First-principles data

Si(100)-(2×1):H with one H bonded to each Si of every dimer, band of the bend of SiH bonded to three Si (4 modes per cell) at the reacting site before the step Si-H* + HfI4 → Si-HfI3* + HI, 1.2 nm² surface cell by PBEsol (remark: not checked against measurements; rough, from few k-points) => I$_{IR}$ per cell (in-plane, x + y) 1200 km/mol
α-cristobalite SiO2(101) with 4.9 single silanols per nm², band of the bend of OH bonded to two Hf (mixed with the Hf-O stretch of OH bonded to two Hf; the lower in wavenumber of 2 such; one mode per cell) at the reacting site after the step Hf-O-H* + HfCl4 → Hf-O-HfCl3* + HCl (earlier: HfCl4 binds at O-H and loses Cl as HCl, then H2O replaces the grafted group's Cl with OH, releasing HCl (three times)), 1.6 nm² cell by rev-vdW-DF2 (remark: not checked against measurements; the product may have lower forms) => infrared intensity per cell for polarization perpendicular to the surface 84 km/mol